Formula	Symmetry	Case	Functional	Remark	Result
Ag1 Ca2 Mg1	P21/m	-	vdW-DF-cx	-	atomic volume 28.2 Å³ per atom
ordered Ba0.5Sr0.5O	P-3m1	2 + 2 superlattice	rigid-ion Morse (force field)	-	bulk modulus 63 GPa
quaternary Heusler MnFeCoGa	-	1 + 1 superlattice	r2SCAN	-	atomic volume 12.0 Å³ per atom
Ir2TeSeF2	P3m1	1 + 1 superlattice	LDA	doubtful: it includes the strain energy of another functional's geometry	enthalpy of formation -0.64 eV atom⁻¹